Calculated properties

* monoclinic HfO2 [#14], Zr substituting for Hf (Zr_Hf), charge -1, spin 1/2, about C1 symmetry, nucleus: Hf with 7 O at 2.07 to 2.25 Å, 3.32 Å from the atom with the most spin: r2SCAN on HSE06 geometries site spin magnetisation (Voronoi-cell integration) 0.087 electrons
* Si, substitutional Pt (Pt_Si), charge -1, spin 1/2, about C1 symmetry, nucleus: Si with 1 Pt at 2.32 Å and 3 Si at 2.34 to 2.40 Å, 2.32 Å from the atom with the most spin: r2SCAN on HSE06 geometries (remark: not the lowest state that a search found; the ground state is unsure) site spin magnetisation (Voronoi-cell integration) 0.118 electrons
* rutile SnO2, N substituting for O (N_O), charge 0, spin 1/2, about C2v symmetry, nucleus: Sn with 6 O at 2.04 to 2.07 Å, 4.7 Å from the atom with the most spin: PBEsol on HSE06 geometries site spin magnetisation (Voronoi-cell integration) -0.001 electrons
* 4H-SiC [P63mc], O on C's site next to a vacancy of C, 4H polytype, charge -1, spin 1/2, on the hexagonal site of C and the quasi-cubic site of C, about Cs symmetry, nucleus: Si with 4 C at 1.88 to 1.92 Å, 4.15 Å from the atom with the most spin: r2SCAN on HSE06 geometries site spin magnetisation (Voronoi-cell integration) 0.006 electrons
* alpha-quartz SiO2, Pb substituting for Si (Pb_Si), charge +1, spin 1/2, about C1 symmetry, nucleus: Si with 4 O at 1.60 to 1.64 Å, 3.79 Å from the atom with the most spin: DD-PBE0 on HSE06 geometries (remark: HSE06, which gave the structure, may spread the hole too far) site spin magnetisation (Voronoi-cell integration) 0.000 electrons
* β-Si3N4, Ti interstitial defect (Ti_i), charge +2, spin 1, about S6 symmetry, nucleus: Ti with 6 N at 2.39 Å, part of the defect and with the most spin: PBEsol on HSE06 geometries site spin magnetisation (Voronoi-cell integration) 1.685 electrons
* ordered Hf0.5Zr0.5O2 [#7], H–vacancy complex (H_i–V_O), polar orthorhombic phase, Hf and Zr in alternate (001) planes, charge -2, spin 1/2, on the O site with 1 Hf and 2 Zr at a mean 2.11 Å, about C1 symmetry, nucleus: Hf with 7 O at 2.02 to 2.28 Å, 3.39 Å from the atom with the most spin: HSE06 site spin magnetisation (Voronoi-cell integration) -0.013 electrons, d-orbital spin population in the atom's PAW sphere -0.010 electrons
* Si2N2O [#36], C substituting for N (C_N), charge 0, spin 1/2, about C1 symmetry, nucleus: Si with 1 O at 1.62 Å and 3 N at 1.71 to 1.73 Å, 4.42 Å from the atom with the most spin: PBEsol on HSE06 geometries site spin magnetisation (Voronoi-cell integration) 0.002 electrons
* zinc blende Si0.5Ge0.5, H interstitial defect (H_i), an ordered alloy, charge 0, spin 1/2, about C3v symmetry, nucleus: Ge with 4 Si at 2.41 to 2.75 Å, with the most spin: HSE06 (remark: this charge is never the stable one; probably depends on the cell's size; sensitive to the k-mesh) site spin magnetisation (Voronoi-cell integration) 0.214 electrons, l = 0 projected spin population in the atom's PAW sphere 0.021 electrons, p-projected spin magnetization within the atom's PAW sphere 0.112 electrons